Simulation summary

Compound, Symmetry, System, Theory, Remark, Axial ⁹¹Zr hyperfine coupling b (A∥ = a + 2b) [MHz]
HfZrO4, Pc, "W on Hf's site next to Y on Hf's site, polar orthorhombic phase, Hf and Zr in alternate (001) planes, charge 0, spin 1/2, about C1 symmetry, nucleus: Zr with 7 O at 2.02 to 2.27 Å, 3.41 Å from the atom with the most spin", DD-PBE0 on HSE06 geometries, hardly checked against measurements for such a metal; the isotropic part lacks core polarization, -0.76